Simulation summary

Crystal; Symmetry; System; Functional; Remark; Result
Sc6Pd5Ge; Immm, orthorhombic; -; r²SCAN; -; "mean atoms-in-molecules (AIM) basin volume for Sc 11.0 Å³; mean atoms-in-molecules (AIM) basin volume for Pd 25.0 Å³; mean atoms-in-molecules (AIM) basin volume for Ge 25.6 Å³"
C22H28Cl6O2Sn2; P-1, triclinic; 119Sn Mössbauer effect; r²SCAN+rVV10; -; "chemical isomer shift of tin relative to SnO2 or CaSnO3 1.32 mm/s; Sn quadrupole splitting 2.02 mm/s; Sn-site V_zz -24.1 ×10²¹ V/m²; EFG asymmetry parameter η at the Sn site 0.27"
W2MoMnB4; Pmm2; -; r²SCAN; -; "Mo magnetic moment 0.04 Bohr magnetons; Mn magnetic moment 2.52 Bohr magnetons"
Cs2SnSb2; Ibam, orthorhombic; -; r²SCAN+rVV10; -; "Sb-site V_zz -36.0 ×10²¹ V/m²; EFG asymmetry parameter η at the Sb site 0.58; Sb quadrupolar coupling constant C_Q (absolute value) 473 MHz; max. NQR freq. (Sb) 134 MHz"
YHf2Sn; Cmcm, orthorhombic; -; r²SCAN; -; net magnetic moment μ 0.04 μB/atom
BaAu2GaGe; P4/nmm, tetragonal; -; r²SCAN; -; "Im ε_inter at ħω = 0.5 eV 49; Im ε_inter at ħω = 0.75 eV 29; Im ε_inter at ħω = 1 eV 25; Im ε_inter at ħω = 1.25 eV 20; Im ε_inter at ħω = 1.5 eV 18; Im ε_inter at ħω = 2 eV 18"
HfTaNi4; Imma, orthorhombic; -; r²SCAN; -; "d_NN(Ni–Ni) 2.50 angstrom; minimum Ta–Ni interatomic distance 2.54 angstrom; minimum Hf–Ni interatomic distance 2.61 angstrom"
Sc3Pd4Ge2Si2; Immm, orthorhombic; -; r²SCAN; -; "mean Bader charge on scandium atoms 1.61 e; mean Bader charge on palladium atoms -0.85 e; mean Bader charge on germanium atoms -0.96 e; mean Bader charge on silicon atoms 0.24 e"
Ca2IrCuAl4; Amm2, orthorhombic; 193Ir Mössbauer effect; r²SCAN; -; Ir Mössbauer isomer shift with respect to iridium metal 1.11 mm/s
AmOBr3; C2/m; -; r²SCAN+rVV10; -; E_f -1.45 eV per atom
Ta8Nb3; C2/m, monoclinic; -; r²SCAN; -; "absorption cross section per unit volume of a small sphere in water from 400 to 700 nm 17 μm²/μm³; absorption cross section per unit volume of a small sphere in water from 700 to 1350 nm 3.8 μm²/μm³"
LiCuNpS3; Cmcm, orthorhombic; -; r²SCAN; -; E_f -1.40 eV per atom
Cu4TeSe2S; I-4, tetragonal; -; r²SCAN; -; D(E_F) 0.70 per eV per atom
ScAu3Al7; R-3c; -; r²SCAN; -; "optical reflectivity R at 450 nm 58 %; optical reflectivity R at 550 nm 56 %; optical reflectivity R at 633 nm 56 %; optical reflectivity R at 650 nm 57 %"
BaGe3; P63/mmc, hexagonal; -; r²SCAN; -; "mean Bader charge on barium atoms 1.28 e; mean Bader charge on germanium atoms -0.43 e"
Bi5Ru2O12; C2/m, monoclinic; -; r²SCAN; -; "hole effective mass along c 1.2 m_0; hole effective mass perpendicular to the bc plane 3.4 m_0; effective mass of holes in the b direction 7.9 m_0"
W3Rh3Pt2; Pmmm, orthorhombic; -; r²SCAN; -; E_f -0.20 eV per atom
Sc8Mo; I4/mmm; -; r²SCAN; -; "mean atoms-in-molecules (AIM) basin volume for Sc 19.9 Å³; mean atoms-in-molecules (AIM) basin volume for Mo 45.8 Å³"
TaNbNi14; P4/mmm, tetragonal; -; r²SCAN; -; atomic volume 11.3 Å3/atom
Ba3GeAs4; Pnma, orthorhombic; -; r²SCAN+rVV10; -; "mean atoms-in-molecules (AIM) basin volume for Ba 28.6 Å³; mean atoms-in-molecules (AIM) basin volume for Ge 19.1 Å³; mean atoms-in-molecules (AIM) basin volume for As 34.1 Å³"
Cu3TiO4; P21/c, monoclinic; -; r²SCAN+U; -; E_f -1.59 eV per atom
(ClO2)BF4; Cc, monoclinic; -; r²SCAN + SOC; -; "energy separation of the spin-split valence bands 0.00 meV; conduction-band spin splitting 0.00 meV"
Ni5SnP; P4/mmm, tetragonal; -; r²SCAN; metallic, and in good metals electrons carry most of the heat; "bulk/shear modulus ratio 2.86; P-wave velocity V_P 5.73 km s⁻¹; shear sound velocity 2.80 km s⁻¹; average acoustic velocity 3.14 km s⁻¹; Θ_D 407 K; theoretical minimum κ_L 1.2 W/(m·K)"
CsUNbO6; P21/c, monoclinic; -; r²SCAN; -; "hole effective mass along a 5.6 m_0; effective mass of holes in the b direction 15 m_0"
La2Rh6GeB; Pmmn, orthorhombic; -; r²SCAN; -; "Re ε_r at 633 nm wavelength 0.29; imaginary part of the dielectric constant at a wavelength of 633 nm 21"
Sc8CTe4Se3; R-3m, rhombohedral; -; r²SCAN; -; "mean Bader charge on scandium atoms 1.57 e; mean Bader charge on carbon atoms -2.52 e; mean Bader charge on tellurium atoms -1.33 e; mean Bader charge on selenium atoms -1.58 e"
Hf3Zr3TiN8; R-3m, rhombohedral; -; r²SCAN; -; "total DOS at the Fermi energy calculated with SOC 0.25 per eV per atom; cohesive energy with SOC 7.08 eV per atom"
CrGeWO6; P42nm, tetragonal; -; r²SCAN+U shifted to the HSE06 gap; -; "theoretical E_onset − E_g 0.22 eV; energy at which direct absorption first reaches 10 per micrometre 2.97 eV; coefficient of direct absorption for 589 nm light 0.00 per μm; theoretical maximum power conversion efficiency of a 0.5 μm thick solar cell from direct absorption 15.0 %"
La5NiGe3; P63/mcm, hexagonal; -; r²SCAN; -; "minimum La–Ni interatomic distance 2.86 angstrom; minimum La–Ge interatomic distance 3.16 angstrom"
Zr2RuGe2; C2/m, monoclinic; -; r²SCAN; -; "Re ε_r at 633 nm wavelength 7.6; imaginary part of the dielectric constant at a wavelength of 633 nm 22"
Mg2Co3Ga; P63/mmc; -; r²SCAN; -; "lightness in the CIE L*a*b* color space 78; CIELAB a* 2; color parameter b* 0.00; chroma C* 2"
La2Au3Al4Ge; P-4m2, tetragonal; -; r²SCAN; -; "minimum Au–Al interatomic distance 2.50 angstrom; minimum Al–Ge interatomic distance 2.62 angstrom; minimum La–Al interatomic distance 3.37 angstrom"